O2* → 2 O* on CH2CHCH2-precovered Rh(111) (2.0 CH2CHCH2/nm²), surface cell area 1.01 nm²
functional: r²SCAN+rVV10//rev-vdW-DF2
remark: the same calculation in rev-vdW-DF2 missed its lab check on clean surfaces' barriers; any barrier to entering the layer is left out; the slab's lower magnetic state isn't used
transition-state energy relative to the gas-phase reactant: -1.75 eV

reaction Cu(hfac)2* → Cu(hfac)* + hfac* on Al-terminated θ-CuAl2(001) precovered with 2.7 CH3 per nm², 1.83 nm² cell, hfac: hexafluoroacetylacetonate
functional: optB88-vdW//rev-vdW-DF2
remark: the same calculation in rev-vdW-DF2 missed its lab check on clean surfaces' barriers; the saddle has no imaginary mode on a rigid slab; the surface itself rearranges
transition-state energy relative to the gas-phase reactant: -6.53 eV
transition-state destabilization relative to the clean surface, both energies referenced to the gas (positive = less stable): -0.22 eV

elementary step BF3* + * → BF2* + F* on Ru(0001)
functional: RPBE//rev-vdW-DF2
transition-state energy relative to the gas-phase reactant: 1.16 eV

the reaction Ir(MeCp)(chd)* → Ir(cyclo[CH2CHCHCHCHCH])(MeCp)* + H* on Ir(111) precovered with 7.4 O per nm², 1.61 nm² cell, chd: 1,3-cyclohexadiene
functional: optB88-vdW//rev-vdW-DF2
remark: the same calculation in rev-vdW-DF2 missed its lab check on clean surfaces' barriers; any barrier to entering the layer is left out
transition-state energy relative to the gas-phase reactant: -0.92 eV

O loss from MoO2Cl2* to form MoOCl2* and O* on the Si-terminated (112) facet of tetragonal-phase MoSi2 already carrying 16.9 Si adatoms per nm², surface cell area 1.24 nm²
functional: optB88-vdW//rev-vdW-DF2
remark: the same calculation in rev-vdW-DF2 missed its lab check on clean surfaces' barriers; the layer has a lower arrangement that the search missed; the saddle has no imaginary mode on a rigid slab; the surface itself rearranges; counts from the reactant's rearranged layer; the top may be too high, as its layer is in a higher form than the reactant's; the saddle is mainly another motion than the bond's breaking; further bonds break past the saddle
transition-state energy relative to the gas-phase reactant: -2.23 eV

MoO2Cl2* dissociation to MoOCl2* + O* on NH/Mo(110) with 7.1 NH species/nm², surface cell area 1.12 nm²
functional: RPBE//rev-vdW-DF2
remark: the layer has a lower arrangement that the search missed; the layer rearranges into a higher form than its reference, and a lower one may exist; the search may have missed a lower arrangement of the layer
transition-state energy relative to the gas-phase reactant: -1.72 eV
transition-state destabilization relative to the clean surface, both energies referenced to the gas (positive = less stable): 1.08 eV

TiBr4(ads) → TiBr3(ads) + Br(ads) on TiSi2(111) (C54 phase, Si termination, Ti precoverage 17.6 nm⁻²), surface cell area 1.36 nm²
functional: rev-vdW-DF2
remark: this method missed its lab check on clean surfaces' barriers
transition-state energy relative to the gas-phase reactant: -5.86 eV

reaction Co(iPr-dad)2* → Co(CH3CH(CH3)NCHCNCH(CH3)CH3)(iPr-dad)* + H* on Si-terminated CoSi2(111), iPr-dad: 1,4-diisopropyl-1,4-diazabutadiene
functional: RPBE//rev-vdW-DF2
transition-state energy relative to the gas-phase reactant: 1.35 eV